Ti2Mn3Si in P63/mmc by r2SCAN meta-GGA -> small-sphere absorption in water over the 400–700 nm range 12 μm²/μm³, small-sphere absorption in water over the 700–1350 nm range 3.7 μm²/μm³
KFeSeS in C2 by r²SCAN+rVV10 -> conduction-band density-of-states effective mass 4.2 m₀, effective DOS N<sub>c</sub> (T = 300 K) 2.1e+20 cm^-3, energy separation to the next conduction band of the same spin 0.02 eV, energy offset to the CBM of the other spin channel 0.01 eV, effective hole mass 1.2 m₀, hole density-of-states effective mass 2.0 m₀
lithium bismuthate in Pccn by HSE06 hybrid DFT -> calculated band gap 1.60 eV; vs measured: optical gap = 1.7 eV (diffuse reflectance)
Co<sub>3</sub>RhTe<sub>8</sub> in C2/m by r²SCAN+rVV10 -> shear elastic modulus 24.8 GPa, E 64.5 GPa, Poisson's coefficient ν 0.30, D<sub>calc</sub> 7.86 g/cm3, bulk modulus of elasticity 48.4 GPa, universal anisotropy index A^U 1.7